Calculated properties

According to DFT-PBEsol, YNbO4 (P2/c) (+1% biaxial strain in the (010) plane) has a longest distance from Y to its first shell of neighbours of 2.419 Å and a strain normal to the (010) plane of -0.914 %.
At the DFT-PBEsol level, Y3Ru (Pnma) (-2% (001) biaxial strain) shows a longest distance from Y to its first shell of neighbours of 2.936 Å and a strain normal to the (001) plane of 1.911 %.
At the DFT-PBE level, YHf2Ta (Pmm2) (-2.4% (001) biaxial strain) shows a longest distance from Y to its first shell of neighbours of 3.357 Å and a strain normal to the (001) plane of 2.421 %.
According to DFT-PBEsol, Y2Sc3N5 (C2/m) (uniaxial strain ∥ [100]: -3%) has a longest distance from Y to its first shell of neighbours of 2.435 Å and a mean transverse strain of 0.649 %.